Calculated properties

[PET-OMat-S (machine-learned potential)] AgCu3Hg2S8Si2 [No. 1]: E_f = -0.4 eV per atom
[TPSS] Pt2Ni2GeTi [P4mm] (remark: doubtful: the average over energy may be far from the value at the Fermi level itself, and can even change the other way): D(E) averaged from about 0.4 eV below to about 0.4 eV above EF = 0.460 states/eV per atom
[B3LYP] cadmium mercury telluride (CdHgTe2) [No. 156]: calculated largest energy gap near the Fermi level = 0.836 eV, calculated energy separation between the highest filled and lowest empty states = 0.836 eV
[BEEF-vdW] intermetallic Sr6ZnIn [No. 12] (remark: doubtful: the average over energy may be far from the value at the Fermi level itself, and can even change the other way): D(E) averaged from about 0.4 eV below to about 0.4 eV above EF = 0.969 states/eV per atom
[optPBE-vdW] Hf5C4N [Immm], (010) surface, 9.2 Å film (remark: doubtful: it includes the strain energy of another functional's geometry): specific surface energy = 1.9 J m-2
[LAK] intermetallic ZrCu7Al5 [No. 5]: D(E) averaged from about 0.4 eV below to about 0.4 eV above EF = 0.267 states/eV per atom
[r2SCAN+rVV10] Cl2CoS2(001) surface [No. 12], 13.9 Å slab (remark: doubtful: a missing or small moment may come from starting with too little spin, or none): specific surface energy = 0.6 J m-2
[PBEsol] Heusler Co2MnSn, bismuth substitutional on tin (Bi_Sn), on 1 of 8 sublattice sites: D(E) averaged from about 0.4 eV below to about 0.4 eV above EF = 0.427 states/eV per atom, spin polarisation in the vicinity of the Fermi level = 46.50 %, maximum spin magnetic moment on a single atom = 3.205 μB